{"formula": "α-silicon nitride", "case": "platinum in an interstitial position", "xc": "hybrid DFT (HSE06)", "remark": "a lower state may be missing; a charge may not be stable; a further charge may be stable; the carriers may be the host's own; this method missed its lab check", "lowest value of q among the stable charge states [e]": -4}
{"formula": "a-InGaO (In:Ga = 1:1)", "case": "O atom (bonded to 2 In and 1 Ga; 3.55 Å from the defect) at an O vacancy (charge +2; the missing O was bonded to 1 In and 2 Ga; nearest metals Ga at 1.9 Å, In at 2.5 Å, Ga at 2.7 Å, In at 3.4 Å and Ga at 3.5 Å)", "xc": "DFT (r2SCAN)", "remark": "such values missed their lab check; a learned potential made the glass; includes a lasting rearrangement of the glass", "oxygen-17 quadrupolar coupling C_Q [MHz]": 5.34, "electric field gradient asymmetry parameter": 0.71}
{"formula": "3C-silicon carbide", "case": "molybdenum-for-carbon substitution", "xc": "DFT (r2SCAN)", "nearest-neighbor Mo-Si distance (charge state +2) [Å]": 2.26, "magnitude of the Mo displacement from its lattice site for defect charge +2 [Å]": 0.94, "nearest-neighbor Mo-Si distance (charge state +1) [Å]": 2.23, "magnitude of the Mo displacement from its lattice site for defect charge +1 [Å]": 0.98, "nearest-neighbor Mo-Si distance (charge state 0) [Å]": 2.22, "magnitude of the Mo displacement from its lattice site for defect charge 0 [Å]": 1.03}
{"formula": "aqueous reaction H2O + [Si(OH)(BH3)(SiH3)2]⁻ → [Si(OH)2(BH3)(SiH3)]⁻ + SiH4", "case": "1 molar in pure water, molecules treated as undissociated, explicit solvent omitted", "xc": "PBE0-D3(BJ)/SMD//B3LYP-D4", "remark": "checked against only a few measurements", "Gibbs free energy of reaction at 25 °C [kJ mol⁻¹]": -80.0}
{"formula": "clean (0001) surface of ruthenium", "case": "reaction NH3 → NH2* + H*, 1.01 nm² periodic slab model", "xc": "r2SCAN+rVV10", "d_TS(N–H) of the bond cleaved in the reaction [Å]": 1.41, "minimum possible magnitude of the transition state's imaginary frequency [cm^-1]": 1248, "zero-point correction to the TS energy referenced to the separated reactants [eV]": -0.07}
{"formula": "amorphous HfO2 surface with an OH density of 6.7 nm⁻²", "case": "reaction [C4H9S]* + HfCl4 → Cl* + [C4H9S]HfCl3 at a full inhibitor layer of butanethiol (bound by BuSH + OH* → C4H9S* + H2O; 3.3 per nm²), 1.19 nm² periodic slab model", "xc": "optB88-vdW//r2SCAN+rVV10", "remark": "not checked against measurements; one patch of a glass that a learned potential made", "overall reaction energy, separated reactants to separated products [eV]": 0.47}
{"formula": "beta-gallium(III) oxide", "sg": "#12", "case": "phosphorus-for-oxygen substitution, charge +2, spin 1/2, on the O site with 3 Ga at a mean 1.91 Å, about C1 symmetry, nucleus: O with 3 Ga at 1.84 to 1.99 Å, 2.87 Å from the atom with the most spin", "xc": "hybrid DFT (HSE06)", "remark": "this charge is never the stable one", "site-projected net spin of p character (PAW sphere) [electrons]": 0.045}
{"formula": "HfO2 on (001) germanium", "case": "Hf atom (bonded to 7 O at 2.03 to 2.20 Å; 5.4 Å into the amorphous HfO2 from the interface) in a stack", "xc": "HSE06 ΔSCF", "remark": "atoms' shifts narrowly missed their lab check; one small model of the interface; the frozen core made Hf's shifts 21% too large in test molecules", "Hf 4f binding energy shift relative to the average inside the amorphous HfO2 [eV]": -0.36}
{"formula": "gas-phase dissociation MoCpMe(CO)⁻ → MoCp(CO) + CH3⁻", "xc": "ωB97M-V//ωB97X-D3(BJ)", "remark": "not checked against measurements; a ground state's spin is unsure", "dissociation energy (T = 0 K) [eV]": 3.60}
{"formula": "Te-doped 4H-SiC (P6₃mc, 1.3×10²¹ cm⁻³, 2.78% of Si sites substituted)", "case": "dopants: neutral and periodic, site: quasi-cubic, neighbors: 4 C, lattice: undoped r2SCAN, site symmetry: m, SOC: off", "xc": "HSE06 on r2SCAN geometries", "remark": "not checked against measurements; another form is close in energy, and other methods may prefer it; one dopant per cell can't show mixed charge states", "number of free charge carriers in the host bands per impurity atom": 0.00}
{"formula": "free pair of neutral beryllium and niobium atoms", "case": "lowest-energy electronic solution found, head-on encounter, energy as E_CM", "xc": "scalar-relativistic PBE0", "remark": "not checked against measurements", "internuclear separation at closest approach for E = 1 eV [Å]": 1.739, "internuclear separation at closest approach for E = 3 eV [Å]": 1.565, "internuclear separation at closest approach for E = 10 eV [Å]": 1.265, "internuclear separation at closest approach for E = 30 eV [Å]": 1.017, "internuclear separation at closest approach for E = 100 eV [Å]": 0.765, "internuclear separation at closest approach for E = 300 eV [Å]": 0.543}
{"formula": "amorphous InGaZnO_x (In/Ga/Zn molar ratio 5/1/3)", "case": "In atom (bonded to 5 O; to 4 O without the defect; 3.47 Å from the defect) at an O vacancy (charge +2; the missing O was bonded to 1 Ga and 2 Zn; nearest metals Zn at 2.4 Å, Ga at 2.5 Å, Zn at 2.7 Å, Zn at 3.0 Å and Zn at 3.4 Å)", "xc": "HSE06 on r2SCAN geometries", "remark": "such values missed their lab check, which had only other elements; a learned potential made the glass; includes a lasting rearrangement of the glass; the sign means little, as η is near 1", "QCC C_Q for In-115 [MHz]": -271}
{"formula": "gas-phase reaction Si(OCH3)3(CH2CH2CH3) + cyclo[CH2SiH2CH2SiH2] → Si(OCH3)2(CH2CH2CH3)(CH2SiH2CH2SiH2OCH3)", "case": "second reactant: a molecular model of a carbosilane ring of two Si; surface modeled: a low-k organosilicate", "xc": "PW6B95-D3(BJ)//ωB97X-D3(BJ)", "remark": "not checked against measurements", "activation enthalpy ΔH‡ at 298 K for the singlet pathway from isolated reactants [kJ mol⁻¹]": 135.6}
{"formula": "gadolinium-doped ZrO2 in the polar Pca2_1 phase, Gd on 6.25% of cation sites with compensating V_O on 1.56% of O sites", "case": "biaxially strained (-1%) (111) film, one Zr30Gd2O63 special quasi-random supercell, monodomain state, direction 1 the long axis and direction 3 the polar axis, with P measured from fluorite", "xc": "DFT (r2SCAN)", "remark": "not checked against measurements; functionals disagree widely", "piezoelectric stress coefficient e33 [C/m²]": -1.07}
{"formula": "model SiOCH: methylated a-SiO2, 2.8 Si-CH3 nm⁻², 1.4 OH nm⁻²", "case": "reaction [CH3O3S]* + Ru(tmm)(CO)3 → [CH3O3S]Ru(tmm)(CO)2* + CO (Ru(tmm)(CO)3 = tricarbonyl(trimethylenemethane)ruthenium) at a full inhibitor layer of methanesulfonic acid (bound by MeSO3H + OH* → CH3SO3* + H2O; 0.7 per nm²), in-plane cell area 1.45 nm², pressure of the gas 10 Pa", "xc": "transition-state theory on optB88-vdW//r2SCAN+rVV10", "remark": "not checked against measurements; an unconfirmed saddle; one patch of a glass that a learned potential made; the slab may have a lower form; with estimated vibrations", "log10(net TOF / s⁻¹) at 150 °C, without competing reactions": -15.8, "log10(net TOF / s⁻¹) at 250 °C, without competing reactions": -12.9, "log10(net TOF / s⁻¹) at 350 °C, without competing reactions": -10.9}
{"formula": "protonolysis reaction MoF5(g) + HI(g) → MoF4I(g) + HF(g)", "xc": "CCSD(T)//ωB97X-D3(BJ)", "remark": "the same calculation in ωB97M-V missed its lab check on transition metals' reaction enthalpies", "298 K reaction enthalpy [kJ mol⁻¹]": -19.6}